Calculated properties

| formula | symmetry | theory | remark | mixing energy relative to In₃Ga₄AlAs₈ and Sc₃Ga₄AlAs₈ in the Pm structure [meV atom⁻¹] |
|---|---|---|---|---|
| ScIn₂Ga₄AlAs₈ | Pm | DFT-LDA | doubtful: it includes the strain energy of another functional's geometry | 2.796 |